First-principles data

harmonic transition-state theory on rev-vdW-DF2 run on dissociation of adsorbed BF into B* and F* on Mo(321) at a B precoverage of 23.4 nm⁻², supercell area of 1.11 nm² (remark: this method missed its lab check on clean surfaces' barriers; the surface itself rearranges; the layer rearranges into a lower form than its reference; the layer has a lower arrangement that the search missed) finished: common logarithm of the rate constant of the back reaction in s⁻¹ per site, at 300 °C and unit coverages = 7.7